Calculations on a Mo atom occupying a Ti lattice site in antiferrodistortive O3SrTi (charge -1, spin 3/2, about C4h symmetry, nucleus: Ti with 6 O at 1.88 to 1.99 Å, 3.9 Å from the atom with the most spin, mean of 6 alike) with DD-PBE0 on HSE06 geometries (remark: hardly checked against measurements for such a metal; much of the isotropic part may be the PAW potential's error; some of the distortion may be the host's own; the orbital term is left out, and may be large) yield an A_iso(⁴⁷Ti) of 1.82 MHz.

Calculations on a pair made of a Ga atom occupying a Ti lattice site and the H interstitial in rutile O2Ti (charge -1, spin 1/2, about C1 symmetry, nucleus: Ti with 6 O at 1.95 to 2.04 Å, with the most spin) with DD-PBE0 on HSE06 geometries (remark: hardly checked against measurements for such a metal; much of the isotropic part may be the PAW potential's error; the orbital term is left out, and may be large) yield an A_iso(⁴⁷Ti) of 21.7 MHz.